Computed values

LAK run on HfNb3N4 (space group Pm-3m) (remark: doubtful: it includes the strain energy of another functional's geometry) finished: ΔE_mix vs. Fm3̄m HfN and Fm3̄m NbN = -20.17 meV per atom
PBEsol run on Cd₃Se₂Te (space group P2₁, monoclinic), phosphorus-for-selenium substitution (PSe) (site 1 of 2), 1 in 8 finished: lattice parameter a = 4.315 Å, unit cell dimension b = 7.185 Å, unit-cell edge length c = 11.70 Å, ⟨d⟩ from the doped site to its 4 NNs = 2.485 Å, per-atom volume change ΔV/V_0 = -1.330 %
PET-MAD-S 1.6 (machine-learned potential) run on In₄AsP₂N (space group P4̄2m, tetragonal) finished: VRH shear modulus G = 29.33 GPa, Young's modulus (Voigt–Reuss–Hill average) = 77.87 GPa, Γ-point frequency of the computational cell's topmost phonon branch = 427.9 cm⁻¹, ΔE_mix vs. P4̄3m In₄AsP₃ and P4̄3m In₄AsN₃ = 49.09 meV per atom, Hill-averaged Poisson ratio = 0.328, empirically estimated Vickers hardness = 4.429 GPa
MACE-MPA-0 (machine-learned potential) run on chalcopyrite BeSiAs₂, (110) surface plane, 11.3 Å film finished: surface energy = 0.8 J m-2
PET-MAD-S 1.6 (machine-learned potential) run on Be₂Zn₃SeSTe₃ (space group Pm, monoclinic) finished: K_0 = 56 GPa
PBE run on RuCoGaAl (space group P4mm, tetragonal) finished: elastic Debye temperature θ_D = 489.8 K
PBE+D3(BJ) run on alpha-gallium(III) oxide (space group R3̄c, rhombohedral), (0001) surface plane, 4.5 Å film finished: electron affinity χ = 3.8 eV; vs observed: Ga2O3 (C2/m): electron affinity 4 eV
PBEsol run on CoNiSi₂ (space group P2₁, monoclinic), (001) surface plane, 13.3 Å film finished: vacuum work function = 4.8 eV
PET-OMat-S (machine-learned potential) run on HfWTe₈ (space group P422, tetragonal) finished: K_0 = 27 GPa
PBEsol run on K₅Sr₂As₃ (space group I4/mmm, tetragonal) finished: lattice parameter a = 5.369 Å, unit-cell edge length c = 24.09 Å, density ρ = 2.848 g/cm^3, mean nearest-neighbour distance = 3.329 Å, min. internuclear distance = 3.130 Å
revPBE run on indium bismuthide (space group P4/nmm, tetragonal), (100) surface plane, 14.7 Å film finished: vacuum work function = 3.9 eV
optB88-vdW run on PtSTe (space group P3m1, trigonal) finished: N(E) within ~0.4 eV of E_F = 0.247 states/eV per atom
PBEsol run on Hf₅TiC₆ (space group C2/m, monoclinic), (100) surface plane, 9.7 Å film finished: N(E) within ~0.2 eV of E_F = 0.304 states/eV per atom
PBE run on gamma′-AlCo₃ finished: N(E) within ~0.4 eV of E_F = 1.460 states/eV per atom, electron spin polarization in an energy window around E_F = -73.92 %, maximum local spin moment = 1.330 μB, mixing energy relative to Al and Co in the Fm3̄m structure = -184.3 meV per atom
AM05 run on Nb₂CN (space group R3̄m, rhombohedral), titanium-for-niobium substitution (TiNb), 12.5% Ti finished: N(E) within ~0.4 eV of E_F = 0.320 states/eV per atom
PBEsol run on Sc3In2N5 (space group R-3m), neutral In vacancy, 30-atom cell (remark: doubtful) finished: total spin magnetic moment of the cell = 0.018 μB, maximum local spin moment = 0.002 μB
PBE run on In₂Al₃GaN₆ (space group Cm, monoclinic) finished: average volume per atom = 12 Å3/atom
PBE run on CsLaS2 (space group R-3m), Sb substituting for S, 1 in 14 finished: total spin magnetic moment of the cell = 0.998 μB, maximum local spin moment = 0.264 μB
PET-OMat-S (machine-learned potential) run on TiMoAl₄ (space group P2/m, monoclinic), (100) surface plane, 6.1 Å film finished: surface energy = 1.5 J m-2
r2SCAN run on Pb₃Sn (space group P6₃/mmc, hexagonal), (0001) surface plane, 11.3 Å film finished: N(E) within ~0.2 eV of E_F = 0.499 states/eV per atom
PBEsol+D3 run on bismuth bromide (space group C2/m, monoclinic), silicon-for-bismuth substitution (SiBi), 1 in 8 finished: total spin magnetic moment of the cell = 1 μB, maximum local spin moment = 0.314 μB
PBEsol run on marcasite iron ditelluride, (001) surface plane, 7.8 Å film (remark: doubtful) finished: N(E) within ~0.2 eV of E_F = 0.991 states/eV per atom
RPBE run on Ga₂AlSb₃ (space group Imm2, orthorhombic), (010) surface plane, 13.0 Å film finished: electron affinity χ = 3.7 eV
HSE06@PBE run on zinc metastannate (space group C2/m, monoclinic), (100) surface plane, 19.0 Å film finished: electron affinity χ = 5.3 eV
HSE06@PBE run on In₅AlPAs₅ (space group P1, triclinic), neutral phosphorus-on-arsenic antisite (PAs) (site 2 of 5), 24-atom cell finished: computed widest gap in the density of states around E_F = 0.806 eV, computed E_LUMO − E_HOMO = 0.806 eV
PBE run on CuPt-ordered In₂AsSb, (112̄0) surface plane, 4.5 Å film finished: surface energy = 0.3 J m-2
PBE run on TiWC (space group P3m1), (11-20) surface, 7.5 Å film finished: surface energy = 3.3 J m-2
HSE06@PBE run on MgZnCdHgSe4 (space group Pm) finished: computed bandgap energy = 1.3 eV
PBEsol run on HfZrN₂ (space group I4₁/amd, tetragonal), (001) surface plane, 9.0 Å film finished: N(E) within ~0.2 eV of E_F = 0.402 states/eV per atom
r2SCAN run on CoNiSi₄ (space group R3̄m, rhombohedral), ruthenium-for-cobalt substitution (RuCo), 1 in 4 finished: N(E) within ~0.4 eV of E_F = 0.204 states/eV per atom
LDA run on CuAlPBr (space group R3m), sheet, 1 layer (remark: doubtful: it includes the strain energy of another functional's geometry) finished: formation enthalpy = -0.1 eV per atom
rev-vdW-DF2 run on Ta2PdS6 (space group C2/m), sheet, 1 layer finished: N(E) within ~0.2 eV of E_F = 0.154 states/eV per atom